DFT results

LuPdGe (space group Imm2), r2SCAN structure, axes a < c < b by PBEsol + Boltzmann transport with a constant mean free path (remark: the same calculation in r2SCAN missed its lab check; so anisotropic that a polycrystal's value can lie far from the mean) → low-field Hall coefficient R_0 for H ∥ a at T = 295 K 1.57 ×10⁻¹⁰ m³/C, ordinary low-field Hall coefficient R_H for B ∥ b at 295 K (negative for electrons) 6.12 ×10⁻¹⁰ m³/C, low-field ordinary Hall coefficient R_H at 295 K for B ∥ c 4.24 ×10⁻¹⁰ m³/C, direction-averaged initial slope dρ_H/dB of the ordinary Hall resistivity at 295 K (negative if electron-like) 3.98 ×10⁻¹⁰ m³/C